We ran ωB97M-V/C-PCM//B3LYP-D4 on Si–N bond cleavage by F⁻ in the silicon nitride cluster model SiF3-N(SiH3)2 in aqueous solution (4 additional explicit water molecules, 1 M etchant, associative pathway, not the lowest path found) (remark: this method missed its lab check; rough, as a constrained structure stands in for a saddle; ωB97M-V's Si-N barriers are far below those from measured etch rates) and found that its Gibbs energy barrier at 25 °C (largest rise from the reactants or any minimum reached first) is 58.6 kJ/mol.
We ran HSE06 ΔSCF on r2SCAN+rVV10 geometries on a surface Al atom (bonded to 5 O; 3.0 Å below the adsorbate-free surface's top heavy atom) beside reacted ZnEt2 (split into C2H5Zn (on O) and C2H5 (on Al)) on bare amorphous Al2O3 substrate (coverage = 0.90/nm2) (remark: its lab check passed, but had no case like this; one small patch, and a learned potential made the glass; its calibration, in a metal, may not carry over; other products may be lower) and found that its core-level Al 2p3/2 binding energy (from the vacuum level of the adsorbate-free surface, calibrated to one measured line) is 80.00 eV.
We ran PBEsol on r2SCAN geometries on Re on Ag's site at the coherent twin boundary on (111) in Ag (Fm-3m) (remark: not checked against measurements; this method finds another magnetic state) and found that its segregation energy (on the site nearest the fault plane, negative if bound) is 0.084 eV and its segregation energy (on the lowest site near the fault, negative if bound) is 0.035 eV.
When O_i in a-In-Ga-Zn-O (In:Ga:Zn = 4:1:1) (at a site where it rests at charge 0 as a peroxide ion, with O bonded to Zn at 2.08 Å, In at 2.16 Å, and O bonded to In at 2.18 Å, In at 2.31 Å, Zn at 2.36 Å) is calculated with DD-PBE0 (remark: a learned potential made the glass; not checked against measurements, and a related check on crystals missed; a single hole may be bound too weakly; one site in one model), the transition level below conduction band (-1/-2) is 1.40 eV and the transition level above valence band (-1/-2) is 1.56 eV.
When the reaction TiCpCl3(g) + 7/2 SiH3N(CH3)2(g) → TiSi2(s) + 7/2 CH3NCH2(g) + 3/2 SiCl2(g) + 5/2 C2H2(g) + 7 H2(g) is calculated with r2SCAN+rVV10//rev-vdW-DF2 (remark: this method missed its lab check, putting depositions too far uphill), the electronic reaction energy is 14.53 eV, the reaction free energy with each gas at 1 bar (200 °C) is 6.94 eV, the reaction free energy with each gas at 1 bar (300 °C) is 5.60 eV and the reaction free energy with each gas at 1 bar (400 °C) is 4.24 eV.
When CH3CHCH2N(CH3)CH3* → CH3N(CH3)CH2CHCH2* + H* on the Ni/Si-terminated NiSi(010) surface (lattice parameters b < a < c) is calculated with rev-vdW-DF2 (remark: not checked against measurements), the reaction energy (each species adsorbed separately) is -0.36 eV.
When Ca replacing La in rhombohedral AlLaO3 (R-3c) (global-minimum configuration found for each charge state) is calculated with HSE06 hybrid DFT (remark: rough, as the host's stress is far from linear; the supercell may bias an open shell's anisotropy; it may have changed its form; not checked against measurements), the change in formation energy at +1% strain under uniaxial stress along [100] in the most favourable orientation (charge +1, Fermi level at the valence band top) is 1 meV.
We ran HISS on a near-interface V_Ga-H defect at SiO$_{2}$ on the polar faces of GaN (3.3 Å into the GaN from interface 1, the Ga face, (0001), of GaN against SiO2) (remark: one site in one model; a metastable level in HSE06; a broken-symmetry spin state; the same calculation in HSE06 missed its lab check) and found that its transition level above valence band of GaN (+1/0) is 0.89 eV.
When a Zn atom (bonded to 3 O and 1 H; to 4 O without the defect; 1.66 Å from the defect) at an O vacancy with one H 4.0 Å away (charge -1; as H on metal; the missing O was bonded to 2 Ga and 2 Zn; the metals nearest to the vacant site are Ga at 1.3 Å, Zn at 1.8 Å, Zn at 2.1 Å, Zn at 3.2 Å and Zn at 3.4 Å) in amorphous gallium-zinc oxide (1:1 Ga:Zn) is calculated with r2SCAN meta-GGA (remark: not checked against measurements; a learned potential made the glass; metals trap two of the electrons; without the cell's charged background, about 0.2 eV higher per unit of positive charge; with the core hole its sign may differ), the initial-state Zn 1s binding-energy shift (relative to its element's mean in the defect-free film) is 0.25 eV and the initial-state Zn 1s binding-energy shift (relative to the same atom without the defect) is -0.04 eV.
We ran harmonic transition-state theory on RPBE//rev-vdW-DF2 on the elementary step CHCC* → CH* + C2* over Al/Cu-terminated CuAl2(101) (θ phase) (remark: the surface itself rearranges) and found that its log10 of the forward rate constant in s⁻¹ (200 °C) is -3.2, its log10 of the forward rate constant in s⁻¹ (300 °C) is -0.4, its log10 of the forward rate constant in s⁻¹ (400 °C) is 1.6 and its log10 of the backward rate constant in s⁻¹ (300 °C, per site at unit coverages) is 9.2.
When the reaction Co(iPr-amd)2* → Co(CH3CH(CH3)NC(CH3)NC(CH3)CH3)(iPr-amd)* + H* on Co/Si-terminated CoSi(100) precovered with 1.9 N(CH3)2 per nm² (1.56 nm² cell, iPr-amd: N,N'-diisopropylacetamidinate) is calculated with rev-vdW-DF2 (remark: this method missed its lab check on clean surfaces' barriers; close to its periodic image, so may depend on the cell's size; the barrier may be far too high, as the path may not begin at the reactant's lowest pose), the activation barrier from the adsorbed reactant is 1.94 eV.
When the Mg–Sn complex (Mg_Ga–Sn_Ga) in gallium arsenide (GaAs) (q = 0) is calculated with r2SCAN meta-GGA, the Bader charge of As (one atom 1.6 Å from the defect's centre) is -0.90 e, the Bader charge of As (mean over 2 atoms 3.2 Å from the defect's centre) is -0.94 e, the Bader charge of As (mean over 2 atoms 3.3 Å from the defect's centre) is -0.67 e, the Bader charge of Ga (one atom 3.5 Å from the defect's centre) is 0.67 e, the Bader charge of As (one atom 4.3 Å from the defect's centre) is -0.94 e and the Bader charge of As (one atom 4.4 Å from the defect's centre) is -0.67 e.
When the elementary step SiI3* → SiI2* + I* on the Si-terminated (210) surface of HfSi (cell with b < c < a) is calculated with harmonic transition-state theory on r2SCAN+rVV10//rev-vdW-DF2 (remark: the same calculation in rev-vdW-DF2 missed its lab check on barriers; further bonds break past the saddle), the log10 of the backward rate constant in s⁻¹ (300 °C, per site at unit coverages) is 7.7.
We ran HSE06 hybrid DFT on the Mg–Mg complex (Mg_Ga–Mg_Ga) in monoclinic Ga2O3 (charge +1, spin 3/2, on the Ga site with 6 O at a mean 2.00 Å and the Ga site with 6 O at a mean 2.00 Å, about C1 symmetry, nucleus: Mg with 6 O at 2.01 to 2.15 Å, part of the defect, 3.58 Å from the atom with the most spin) (remark: the isotropic part lacks core polarization) and found that its isotropic ²⁵Mg hyperfine coupling a is 0.59 MHz and its axial ²⁵Mg hyperfine coupling b (A∥ = a + 2b) is -0.07 MHz.
When W on Te's site in free-standing monolayer 2H-MoTe2 is calculated with r2SCAN+rVV10 (remark: a lower bound, as the guest's own compounds aren't counted; not checked against measurements), the formation energy when neutral (Mo-rich, with W from bcc W) is 4.50 eV and the formation energy when neutral (Te-rich, with W from bcc W) is 4.83 eV.
When an O atom (bonded to 1 In, 1 Ga and 1 Zn; 2.42 Å from the defect) at interstitial H (charge +1; as a hydroxyl; nearest metals Ga at 2.3 Å, In at 2.8 Å, Ga at 3.0 Å, Zn at 3.1 Å and Ga at 3.2 Å) in In-Ga-Zn oxide (amorphous, 1:4:1 metal atomic ratio) is calculated with LAK on r2SCAN geometries (remark: such values missed their lab check; a learned potential made the glass; includes a lasting rearrangement of the glass), the quadrupole coupling C_Q of ¹⁷O is 3.13 MHz.